Computed values

Mg5Y6Bi in Immm, neutral missing Y atom (v_Y) (next to 2 Bi, 6 Mg and 6 Y), supercell of 24 atoms
functional: LDA
density of states within about 0.4 eV of the Fermi energy: 0.944 states/eV per atom

La2AgCu (0 1 0) in Pmn21, 22.4 Å thick film
functional: r2SCAN
work function φ: 2.4 eV

ordered Cd0.5Zn0.5O (0 1 0) in Cmc21, 19.0 Å thick film
functional: PBEsol
γ_surf: 1.1 J/m2

magnesium heptaboride in C2/m, substitutional N impurity at the B site (N_B) (site 2 of 5), substituted fraction x = 1/56
functional: r2SCAN
a: 10.00 Å
lattice parameter b: 10.56 Å
lattice parameter c: 5.889 Å
average distance from the dopant site to its 3 nearest neighbors: 1.563 Å
atomic volume change ΔΩ/Ω_0: -0.125 %

BaInBi4 in F-43m
functional: vdW-DF-cx
formation energy: -0.3 eV/atom

Mg4Zr5 (1 0 0) in I4/mmm, 9.4 Å thick film
functional: PBEsol
work function φ: 3.4 eV

Ni6Ag2SnPb11 in Pm
functional: PBEsol
formation energy: 0.1 eV/atom

Pt5Au (1 1 0) in P4/mmm, 7.9 Å thick film
functional: HSE06
remark: doubtful: it includes the strain energy of another functional's geometry
γ_surf: 1.8 J/m2